First-principles data

Q: What does r2SCAN+rVV10 give for ordered HfS1.25Se0.5Te0.25 (space group Cm) (remark: doubtful: the average over energy may be far from the value at the Fermi level itself, and can even change the other way)?
A: The average DOS within approximately ±0.4 eV of the Fermi level is 0.111 states/eV per atom.

Task: estimate the rMS-RPBEl result for the (10-10) surface plane of AuMgBa (space group P-62m) (21.0 Å film).
Answer: work function φ 2.0 eV

Q: What does OFR2 give for a neutral Li interstitial in Sr2IrPdO6 (space group P-1) (30-atom cell, from the pure elements) (remark: doubtful: it includes the strain energy of another functional's geometry)?
A: The formation energy is -1.8 eV.

Q: What does AM05 give for the (10-11) surface plane of Pt4Rh (space group R-3m) (9.5 Å film)?
A: The average DOS within approximately ±0.2 eV of the Fermi level is 1.901 states/eV per atom.